Simulation summary

* Co7Ag [Fm-3m, No. 225], lattice parameters set to Co7Cu values: DFT (PBEsol) density of states within about 0.2 eV of the Fermi level 1.142 states/eV per atom, spin polarisation near the Fermi level -72.87 %, largest spin moment on one atom 1.625 μB
* LiCu3 [Pmm2]: revTPSS density of states within about 0.2 eV of the Fermi level 0.330 states/eV per atom
* La2Zr3Zn2 [R3m, No. 160]: DFT (PBEsol) density of states within about 0.2 eV of the Fermi level 0.793 states/eV per atom, shear modulus (Hill average) 30.18 GPa, Young's modulus (Hill average) 78.62 GPa, elastic constant C11 128.1 GPa, elastic constant C12 57.77 GPa, elastic constant C13 33.21 GPa
* Mg2HfZrRh4 [P4/mmm, No. 123]: DFT (r2SCAN) density of states within about 0.2 eV of the Fermi level 0.244 states/eV per atom
* IrPd [R-3m, No. 166]: rSCAN density of states within about 0.2 eV of the Fermi level 1.256 states/eV per atom, mean Fermi velocity 4.669 10⁵ m/s, Drude plasma energy (mean over directions) 7.956 eV, Drude plasma energy (in the basal plane) 7.901 eV, Drude plasma energy (along c) 8.065 eV, resistivity times mean free path, ρλ (mean over directions) 4.693 10⁻¹⁶ Ω m²
* Hf2AuB2 [Cmmm, No. 65]: DFT-LDA density of states within about 0.2 eV of the Fermi level 0.412 states/eV per atom
* Nb2Pd [P4/nmm, No. 129]: TPSS density of states within about 0.2 eV of the Fermi level 0.846 states/eV per atom
* SrPt3Ga2 [P6/mmm, No. 191]: DFT-LDA density of states within about 0.2 eV of the Fermi level 0.251 states/eV per atom
* WO2 [Fm-3m, No. 225], +1% biaxial strain parallel to (001), zero out-of-plane strain: DFT-LDA density of states within about 0.2 eV of the Fermi level 1.397 states/eV per atom, mean Fermi velocity 2.100 10⁵ m/s, energy relative to the unstrained cell 3.900 meV/atom, mean in-plane stress, positive in tension 7.033 GPa
* In3P2As [P-3m1, No. 164], +1% uniaxial strain parallel to [0001]: DFT (PBEsol) density of states within about 0.2 eV of the Fermi level 0.474 states/eV per atom, Drude plasma energy (mean over directions) 6.202 eV, Drude plasma energy (in the basal plane) 6.231 eV, Drude plasma energy (along c) 6.143 eV, resistivity times mean free path, ρλ (mean over directions) 10.87 10⁻¹⁶ Ω m², resistivity times mean free path, ρλ (in the basal plane) 10.95 10⁻¹⁶ Ω m²
* 211 MAX phase V2AlC, (10-10) biaxial strain, ε = -1.5%: DFT-LDA density of states within about 0.2 eV of the Fermi level 0.550 states/eV per atom
* CsCl-type NiAl, +4.5% [001]/[110] shear strain: DFT (r2SCAN) density of states within about 0.2 eV of the Fermi level 0.405 states/eV per atom, mean Fermi velocity 7.165 10⁵ m/s, energy relative to the unstrained cell 10.56 meV/atom, shear stress 6.324 GPa
* Sc2SbBi [P63/mmc, No. 194], (0001) biaxial strain, ε = +0.5%: WC density of states within about 0.2 eV of the Fermi level 0.234 states/eV per atom
* Rh2ZnIn [P4/mmm, No. 123], (110) biaxial strain, ε = +1%: DFT (r2SCAN) density of states within about 0.2 eV of the Fermi level 0.319 states/eV per atom, mean Fermi velocity 6.281 10⁵ m/s, energy relative to the unstrained cell 2.958 meV/atom, mean in-plane stress, positive in tension 3.105 GPa
* B2 RuAl [Pm-3m, No. 221], (110) biaxial strain, ε = +1%: DFT-LDA density of states within about 0.2 eV of the Fermi level 0.772 states/eV per atom, mean Fermi velocity 5.705 10⁵ m/s, Drude plasma energy (mean over directions) 7.907 eV, resistivity times mean free path, ρλ (mean over directions) 5.515 10⁻¹⁶ Ω m², energy relative to the unstrained cell 3.442 meV/atom, mean in-plane stress, positive in tension 4.257 GPa
* YAu2Si2 [I4/mmm, No. 139], lattice parameters set to YCu2Si2 values: HISS density of states within about 0.2 eV of the Fermi level 0.144 states/eV per atom